{"formula": "CuSbS₂", "sg": "No. 62", "case": "+0.5% axial strain in the [001] direction", "expt.": "unstrained CuSbS2 (Pnma): smallest direct gap 1.6 eV (300 K, optical absorption)", "xc": "RPBE", "calculated minimum direct band gap [eV]": 0.934}
{"formula": "Pb₂SSe", "sg": "No. 129", "xc": "DFT (r2SCAN)", "mean atomic volume [Å³ per atom]": 28.1}
{"formula": "CaSnPb2", "sg": "P4/mmm", "xc": "DFT (LDA)", "N(E) within ~0.2 eV of EF [states/eV per atom]": 0.376}
{"formula": "orthorhombic ZnGeN₂", "case": "(001) plane strained biaxially by +3%", "xc": "DFT (PBEsol)", "reciprocal of the direction-averaged inverse hole effective mass [m₀]": 0.379, "average in-plane stress (tensile positive) [GPa]": 10.60}